Computed values

According to r²SCAN+rVV10, Cs2Zr7CCl18 (R-3, no. 148) has an energy offset ΔE to the next same-spin valence band of 0.00 eV.